* (NH4)3Ta3Cl10 [R-3m], (11-20) surface: r2SCAN surface energy γ 0.10 J/m^2